The Br adatom on the (0001) surface of hexagonal Ru (space group P6$_{3}$/mmc) (Br adsorbed in an fcc hollow at the close-packed B-type step ({111}-like microfacet) and coordinated to 2 edge and 1 terrace Ru, one adsorbate per 8.1 Å of step, unreconstructed stepped (01-19) surface, alternating A- and B-type steps, average terrace width 10.5 Å) was studied in RPBE on rescaled PBEsol geometries (remark: not checked against measurements), where its relative energy ΔE with respect to the most favorable terrace site equals -0.23 eV.

Within PBEsol, adsorbed atomic H on the (111) surface of Rh (space group Fm-3m) (unreconstructed, with the B step (close-packed, with a triangular microfacet), on the vicinal (332) surface with terraces 12.3 Å wide, one H per 8.0 Å of step, with H in the terrace's middle, in an hcp hollow, bonded to 3 Rh of the terrace) (remark: not checked against measurements) is found to have a relative energy ΔE with respect to the most favorable terrace site of 0.02 eV.